DFT results

Q: What does DFT (PBE) give for cubic PbHfO₃?
A: The lattice constant a is 4.153 Å, the density is 10.06 g/cm³ and the mean distance to the nearest neighbour is 2.248 Å.

Task: estimate the DFT (PBEsol) result for Hf₂ZrTiN₄ (P2/m) (under biaxial strain of +2% in the (100) plane).
Answer: lattice constant a 5.382 Å, lattice constant b 3.214 Å, lattice constant c 5.560 Å, density 10.16 g/cm³, mean distance to the nearest neighbour 2.230 Å and shortest distance from Zr to its first shell of neighbours 2.270 Å

Task: estimate the DFT (PBE) result for Be₃AlPBi₂ (P-6m2) (under an applied pressure of 4 GPa).
Answer: lattice constant a 3.742 Å, lattice constant c 10.94 Å, density 6.297 g/cm³, mean distance to the nearest neighbour 2.348 Å, shortest distance from P to its first shell of neighbours 2.072 Å and longest distance from P to its first shell of neighbours 2.160 Å

Experimentally, unstrained Na3Sb (hexagonal, P63/mmc) has a density of 2.67 g/cm³ (calculated density). Experimentally, unstrained Na3Sb (α, hexagonal, P63/mmc) has a = 5.36, c = 9.5 Å.
Q: What does DFT (PBEsol) give for hexagonal Na3Sb (P63/mmc) (+1.6% biaxial strain in the (0001) plane)?
A: The lattice constant a is 5.401 Å, the lattice constant c is 9.428 Å, the density is 2.660 g/cm³, the mean distance to the nearest neighbour is 3.124 Å, the shortest distance from Sb to its first shell of neighbours is 3.118 Å and the longest distance from Sb to its first shell of neighbours is 3.497 Å.

Q: What does r²SCAN+D3(BJ) give for AlB₃N₄ (C2/m) (under an applied pressure of 2 GPa)?
A: The lattice constant a is 25.43 Å, the lattice constant b is 2.598 Å, the lattice constant c is 4.448 Å, the density is 2.615 g/cm³, the mean distance to the nearest neighbour is 1.491 Å and the shortest distance from B to its first shell of neighbours is 1.377 Å.

Task: estimate the DFT (PBEsol) result for Mo₃Re₇ (P3m1).
Answer: lattice constant a 2.752 Å, lattice constant c 22.68 Å, density 17.77 g/cm³ and mean distance to the nearest neighbour 2.716 Å

Experimentally, unstrained AgAlSe2 (chalcopyrite, I-42d) has a = 5.968, c = 10.77 Å (298 K) and a density of 5.07 g/cm³ (X-ray).
Task: estimate the DFT (PBE) result for chalcopyrite AgAlSe2 (I-42d) (-3% biaxial strain in the (110) plane).
Answer: lattice constant a 6.030 Å, lattice constant c 10.79 Å, density 4.965 g/cm³, mean distance to the nearest neighbour 2.457 Å, shortest distance from Al to its first shell of neighbours 2.396 Å and longest distance from Al to its first shell of neighbours 2.414 Å

Measurements on unstrained ZnBi2O6 (trirutile, P42/mnm) find a = 4.841, c = 9.751 Å (X-ray diffraction).
Task: estimate the DFT (PBE) result for ZnBi₂O₆ (P4₂/mnm) (under biaxial strain of +2% in the (001) plane).
Answer: lattice constant a 5.038 Å, lattice constant c 9.789 Å, density 7.744 g/cm³, mean distance to the nearest neighbour 2.126 Å, shortest distance from O to its first shell of neighbours 2.111 Å and longest distance from O to its first shell of neighbours 2.194 Å

Task: estimate the DFT (r2SCAN) result for SrCa₃Si₈ (C222) (-2.4% [010] uniaxial strain).
Answer: lattice constant a 6.164 Å, lattice constant b 13.23 Å, lattice constant c 6.174 Å, density 2.852 g/cm³, mean distance to the nearest neighbour 2.550 Å and shortest distance from Sr to its first shell of neighbours 3.116 Å

Task: estimate the PBE+D3(BJ) result for GeSiC₂ (P-6m2) (under biaxial strain of +1.5% in the (0001) plane).
Answer: lattice constant a 3.208 Å, lattice constant c 6.697 Å, density 3.470 g/cm³, mean distance to the nearest neighbour 1.852 Å, shortest distance from Ge to its first shell of neighbours 1.852 Å and longest distance from Ge to its first shell of neighbours 1.852 Å

Task: estimate the DFT (PBE) result for Hf₂ZrTiO₈ (C2/m) (under biaxial strain of -0.75% in the (001) plane).
Answer: lattice constant a 9.528 Å, lattice constant b 6.308 Å, lattice constant c 4.869 Å, density 7.082 g/cm³, mean distance to the nearest neighbour 2.024 Å and shortest distance from Hf to its first shell of neighbours 2.060 Å

Q: What does DFT (PBEsol) give for Ni₂Cu (Fm-3m) (under an applied pressure of 20 GPa)?
A: The lattice constant a is 5.165 Å, the density is 8.720 g/cm³, the mean distance to the nearest neighbour is 2.237 Å and the mean distance from the Ni site to its 4 nearest neighbours is 2.237 Å.

Q: What does PBE+D3(BJ) give for Cd2Zr2P3Cl3 (C2/m) (+3% uniaxial strain along [001])?
A: The lattice constant a is 17.48 Å, the lattice constant b is 3.722 Å, the lattice constant c is 6.965 Å, the density is 4.469 g/cm³, the mean distance to the nearest neighbour is 2.584 Å and the shortest distance from P to its first shell of neighbours is 2.487 Å.

Q: What does DFT (PBE) give for NbMn (Cmmm)?
A: The lattice constant a is 3.174 Å, the lattice constant b is 4.522 Å, the lattice constant c is 4.076 Å, the density is 8.393 g/cm³ and the mean distance to the nearest neighbour is 2.583 Å.

Task: estimate the PBE+U result for GdAuAgIn4 (Pnma).
Answer: lattice constant a 18.65 Å, lattice constant b 4.628 Å and lattice constant c 7.702 Å

Task: estimate the DFT (PBEsol) result for Ba₂HfZrO₆ (P4/mmm) (-1% [110] uniaxial strain).
Answer: lattice constant a 4.151 Å, lattice constant c 8.343 Å, density 7.398 g/cm³, mean distance to the nearest neighbour 2.242 Å, shortest distance from Ba to its first shell of neighbours 2.915 Å and longest distance from Ba to its first shell of neighbours 2.955 Å